According to r2SCAN, tetragonal Li₄MgP₂ (P4₂/mnm, #136) has a lowest zone-center optical phonon frequency (negative if imaginary) of -57.71 1/cm.
According to r2SCAN, orthorhombic Ge₃Si₂Sn (Imm2, #44) has a lowest zone-center optical phonon frequency (negative if imaginary) of 74.53 1/cm, an average κL at 300 K of 34.81 W m⁻¹ K⁻¹ and a mean phonon thermal conductivity κph at 300 K, excluding phonon-isotope scattering of 41.73 W m⁻¹ K⁻¹.
According to MACE-MPA-0 (machine-learned potential), orthorhombic Ir₂Zr (Cmmm, #65) (with the lattice vectors of TiIr₂) has a lowest zone-center optical phonon frequency (negative if imaginary) of 108.5 1/cm.
At the r2SCAN level, rhombohedral BiH₄P₃Ra₄ (R3m, #160) shows a lowest zone-center optical phonon frequency (negative if imaginary) of 32.58 1/cm.